Calculated properties

[r2SCAN+rVV10] MnH₂S₂ (space group C2/m): absolute value of the nuclear quadrupole coupling constant of hydrogen = 0.223 MHz, highest-frequency H NQR line = 0.168 MHz, sulfur electric field gradient (V_zz) = -3.00 ×10²¹ V/m², η of the EFG at S = 0.06, absolute value of the nuclear quadrupole coupling constant of sulfur = 5.03 MHz, highest-frequency S NQR line = 2.52 MHz
[r2SCAN meta-GGA] Ga₂Ni₂Ba (space group Fddd): absolute value of the nuclear quadrupole coupling constant of nickel = 4.06 MHz, highest-frequency Ni NQR line = 2.27 MHz, gallium electric field gradient (V_zz) = 9.50 ×10²¹ V/m², η of the EFG at Ga = 0.29, absolute value of the nuclear quadrupole coupling constant of gallium = 39.3 MHz, highest-frequency Ga NQR line = 19.9 MHz
[r2SCAN+rVV10] Hf₂AsTe₂ (space group R3̄m): absolute value of the nuclear quadrupole coupling constant of arsenic = 15.2 MHz, highest-frequency As NQR line = 7.58 MHz, tellurium electric field gradient (V_zz) = -2.48 ×10²¹ V/m², η of the EFG at Te = 0.00
[r2SCAN meta-GGA] NbSrTeO₆ (space group P3̄1c): absolute value of the nuclear quadrupole coupling constant of oxygen = 4.93 MHz, highest-frequency O NQR line = 1.46 MHz
[r2SCAN meta-GGA] AuNbS2 (space group P-6m2): absolute value of the nuclear quadrupole coupling constant of sulfur = 9.03 MHz, highest-frequency S NQR line = 4.52 MHz
[r2SCAN+rVV10] Au₆KCs₃S₅ (space group P31m): absolute value of the nuclear quadrupole coupling constant of potassium = 2.08 MHz, highest-frequency K NQR line = 1.04 MHz
[r2SCAN+U+rVV10] CrF3·3H2O (space group R3m): absolute value of the nuclear quadrupole coupling constant of oxygen = 8.75 MHz, highest-frequency O NQR line = 2.50 MHz, hydrogen electric field gradient (V_zz) = 3.14 ×10²¹ V/m², η of the EFG at H = 0.15, absolute value of the nuclear quadrupole coupling constant of hydrogen = 0.217 MHz, highest-frequency H NQR line = 0.171 MHz
[r2SCAN+U+rVV10] VMg₃Cl₈ (space group R3̄m): absolute value of the nuclear quadrupole coupling constant of vanadium = 0.234 MHz, highest-frequency V NQR line = 0.050 MHz
[r2SCAN+U] PuMnRbCl₆ (space group P3̄1c): absolute value of the nuclear quadrupole coupling constant of manganese = 1.85 MHz, highest-frequency Mn NQR line = 0.509 MHz, chlorine electric field gradient (V_zz) = -4.92 ×10²¹ V/m², η of the EFG at Cl = 0.50, absolute value of the nuclear quadrupole coupling constant of chlorine = 9.72 MHz, highest-frequency Cl NQR line = 5.06 MHz
[r2SCAN meta-GGA] Mo₂VTa (space group P4/mmm): absolute value of the nuclear quadrupole coupling constant of vanadium = 0.725 MHz, highest-frequency V NQR line = 0.155 MHz, molybdenum electric field gradient (V_zz) = 0.54 ×10²¹ V/m², η of the EFG at Mo = 0.00, absolute value of the nuclear quadrupole coupling constant of molybdenum = 0.289 MHz, highest-frequency Mo NQR line = 0.087 MHz
[r2SCAN meta-GGA] ZnRuLa (space group P6̄2m): absolute value of the nuclear quadrupole coupling constant of zinc = 6.09 MHz, highest-frequency Zn NQR line = 1.70 MHz
[r2SCAN meta-GGA] CuMgGdAs₂ (space group P3m1): absolute value of the nuclear quadrupole coupling constant of magnesium = 1.87 MHz, highest-frequency Mg NQR line = 0.562 MHz, copper electric field gradient (V_zz) = 2.55 ×10²¹ V/m², η of the EFG at Cu = 0.00, absolute value of the nuclear quadrupole coupling constant of copper = 13.5 MHz, highest-frequency Cu NQR line = 6.77 MHz
[r2SCAN meta-GGA] Ca2ZrNbN4 (space group P2/m): absolute value of the nuclear quadrupole coupling constant of niobium = 20.2 MHz, highest-frequency Nb NQR line = 3.18 MHz
[r2SCAN meta-GGA] Sn₄Ga₂Mn₆Hf (space group P6/mmm): absolute value of the nuclear quadrupole coupling constant of manganese = 28.0 MHz, highest-frequency Mn NQR line = 8.40 MHz, gallium electric field gradient (V_zz) = -8.02 ×10²¹ V/m², η of the EFG at Ga = 0.00, absolute value of the nuclear quadrupole coupling constant of gallium = 33.2 MHz, highest-frequency Ga NQR line = 16.6 MHz
[r2SCAN meta-GGA] ZnNi₃Sr₂Ge₄ (space group P4̄m2): absolute value of the nuclear quadrupole coupling constant of zinc = 0.926 MHz, highest-frequency Zn NQR line = 0.278 MHz
[r2SCAN meta-GGA] MoInSn (space group Fddd): absolute value of the nuclear quadrupole coupling constant of indium = 529 MHz, highest-frequency In NQR line = 83.2 MHz, tin electric field gradient (V_zz) = -24.9 ×10²¹ V/m², η of the EFG at Sn = 0.67